According to PBEsol+DMFT, Ni3Co (R-3m, rhombohedral) (under biaxial strain of +0.8% in the (0001) plane) has a max. long-lived d moment (PM state) of 1.029 Bohr magnetons, a max. instantaneous d moment of 1.688 Bohr magnetons and a quasiparticle mass renormalization of 2.392.
At the PBEsol+DMFT level, face-centered cubic elemental rhodium shows a max. long-lived d moment (PM state) of 0.132 Bohr magnetons, a max. instantaneous d moment of 1.326 Bohr magnetons and a quasiparticle mass renormalization of 1.225.
According to PBEsol+DMFT, Co3RuSc2 (R-3m, rhombohedral) has a max. long-lived d moment (PM state) of 0.399 Bohr magnetons, a max. instantaneous d moment of 1.519 Bohr magnetons and a quasiparticle mass renormalization of 1.569.
At the PBEsol+DMFT level, NiIrCo2 (F222) shows a max. long-lived d moment (PM state) of 0.739 Bohr magnetons, a max. instantaneous d moment of 1.628 Bohr magnetons and a quasiparticle mass renormalization of 1.884.
At the PBEsol+DMFT level, TiSi2O6 (P-31m, trigonal) shows a max. long-lived d moment (PM state) of 0.000 Bohr magnetons and a max. instantaneous d moment of 1.121 Bohr magnetons.
At the PBEsol+DMFT level, MgPdO3 (R-3) shows a max. long-lived d moment (PM state) of 0.000 Bohr magnetons and a max. instantaneous d moment of 1.103 Bohr magnetons.
According to PBEsol+DMFT, TiZn (Cmmm) has a max. long-lived d moment (PM state) of 0.197 Bohr magnetons, a max. instantaneous d moment of 1.745 Bohr magnetons and a quasiparticle mass renormalization of 1.255.
At the PBEsol+DMFT level, Lu2Mn3NiSn4 (C222) shows a max. long-lived d moment (PM state) of 3.123 Bohr magnetons and a max. instantaneous d moment of 3.350 Bohr magnetons.
According to PBEsol+DMFT, Ca2Co3Pt (R-3m) has a max. long-lived d moment (PM state) of 0.929 Bohr magnetons, a max. instantaneous d moment of 1.601 Bohr magnetons and a quasiparticle mass renormalization of 2.880.
At the PBEsol+DMFT level, Ni2Co5Mn (I4/mmm, tetragonal) shows a max. long-lived d moment (PM state) of 3.203 Bohr magnetons and a max. instantaneous d moment of 3.442 Bohr magnetons.
According to PBEsol+DMFT, Mn2CoGe (F-43m) (-0.75% uniaxial strain along [001]) has a max. long-lived d moment (PM state) of 3.316 Bohr magnetons and a max. instantaneous d moment of 3.522 Bohr magnetons.
At the PBEsol+DMFT level, Ni2LiAs2 (Fmmm, orthorhombic) shows a max. long-lived d moment (PM state) of 0.066 Bohr magnetons, a max. instantaneous d moment of 0.992 Bohr magnetons and a quasiparticle mass renormalization of 1.275.
At the PBEsol+DMFT level, TaIrCoAl (R3m) (-3% biaxial strain in the (110) plane) shows a max. long-lived d moment (PM state) of 1.536 Bohr magnetons and a max. instantaneous d moment of 1.849 Bohr magnetons.
According to PBEsol+DMFT, Cu5Cr (P4/mmm, tetragonal) (in the CrNi5 lattice) has a max. long-lived d moment (PM state) of 0.738 Bohr magnetons, a max. instantaneous d moment of 2.211 Bohr magnetons and a quasiparticle mass renormalization of 1.425.
At the PBEsol+DMFT level, PtPdK4S4 (Cm, monoclinic) shows a max. long-lived d moment (PM state) of 0.000 Bohr magnetons and a max. instantaneous d moment of 0.790 Bohr magnetons.
According to PBEsol+DMFT, CoHfGe2 (P4/nmm, tetragonal) has a max. long-lived d moment (PM state) of 0.205 Bohr magnetons, a max. instantaneous d moment of 1.408 Bohr magnetons and a quasiparticle mass renormalization of 1.246.
At the PBEsol+DMFT level, Hf2CoN (Cmcm) (-0.8% uniaxial strain along [010]) shows a max. long-lived d moment (PM state) of 0.294 Bohr magnetons, a max. instantaneous d moment of 1.453 Bohr magnetons and a quasiparticle mass renormalization of 1.305.
According to PBEsol+DMFT, dicalcium cuprate (Immm, orthorhombic) (in the Sr2CuO3 lattice) has a max. long-lived d moment (PM state) of 0.790 Bohr magnetons and a max. instantaneous d moment of 0.922 Bohr magnetons.
According to PBEsol+DMFT, Al2V3HfC2 (P3m1, trigonal) has a max. long-lived d moment (PM state) of 0.165 Bohr magnetons, a max. instantaneous d moment of 1.807 Bohr magnetons and a quasiparticle mass renormalization of 1.177.
At the PBEsol+DMFT level, lithium niobate-type magnesium titanium trioxide shows a max. long-lived d moment (PM state) of 0.036 Bohr magnetons and a max. instantaneous d moment of 1.169 Bohr magnetons.
According to PBEsol+DMFT, Co2MnMg (P4/mmm, tetragonal) (under biaxial strain of -0.75% in the (001) plane) has a max. long-lived d moment (PM state) of 2.772 Bohr magnetons and a max. instantaneous d moment of 3.133 Bohr magnetons.
According to PBEsol+DMFT, R-phase bismuth iron oxide (under biaxial strain of -1% in the (0001) plane) has a max. long-lived d moment (PM state) of 4.678 Bohr magnetons and a max. instantaneous d moment of 4.707 Bohr magnetons.
At the PBEsol+DMFT level, Ba2V3O9 (P21) (+1% biaxial strain in the (001) plane, other dimensions held) shows a max. long-lived d moment (PM state) of 0.996 Bohr magnetons and a max. instantaneous d moment of 1.577 Bohr magnetons.
At the PBEsol+DMFT level, AgTiB (Cmcm, orthorhombic) shows a max. long-lived d moment (PM state) of 0.116 Bohr magnetons, a max. instantaneous d moment of 1.592 Bohr magnetons and a quasiparticle mass renormalization of 1.121.
According to PBEsol+DMFT, Cu2PtFe (P4mm, tetragonal) has a max. long-lived d moment (PM state) of 2.537 Bohr magnetons and a max. instantaneous d moment of 2.754 Bohr magnetons.
According to PBEsol+DMFT, CoRh5 (P4/mmm, tetragonal) (3 GPa) has a max. long-lived d moment (PM state) of 0.867 Bohr magnetons, a max. instantaneous d moment of 1.711 Bohr magnetons and a quasiparticle mass renormalization of 1.599.
At the PBEsol+DMFT level, Ag2RuW (Cmcm, orthorhombic) (in the WRuIr2 lattice) shows a max. long-lived d moment (PM state) of 0.069 Bohr magnetons, a max. instantaneous d moment of 1.497 Bohr magnetons and a quasiparticle mass renormalization of 1.044.
At the PBEsol+DMFT level, NiMnBaAs2 (F222, orthorhombic) shows a max. long-lived d moment (PM state) of 2.555 Bohr magnetons and a max. instantaneous d moment of 3.026 Bohr magnetons.
According to PBEsol+DMFT, AlCu2Mn Heusler alloy (Fm-3m, cubic) has a max. long-lived d moment (PM state) of 3.338 Bohr magnetons and a max. instantaneous d moment of 3.510 Bohr magnetons.
At the PBEsol+DMFT level, nickel monophosphide (Cmcm, orthorhombic) (in the MoP lattice) shows a max. long-lived d moment (PM state) of 0.039 Bohr magnetons, a max. instantaneous d moment of 1.023 Bohr magnetons and a quasiparticle mass renormalization of 1.215.
At the PBEsol+DMFT level, RhIr2Fe (I-4m2, tetragonal) (4 GPa) shows a max. long-lived d moment (PM state) of 1.804 Bohr magnetons, a max. instantaneous d moment of 2.417 Bohr magnetons and a quasiparticle mass renormalization of 2.550.
At the PBEsol+DMFT level, TaNi (P4/mmm) (on the lattice of TaPt) shows a max. long-lived d moment (PM state) of 0.099 Bohr magnetons, a max. instantaneous d moment of 1.069 Bohr magnetons and a quasiparticle mass renormalization of 1.235.